Computed values

At the HSE06 fit to orders level, VSCl in P21/m (transition: either) shows a mean-field ordering temperature by the fit to orders in HSE06 of 272 K and a Curie-Weiss temperature by the fit to orders in HSE06 of 271 K.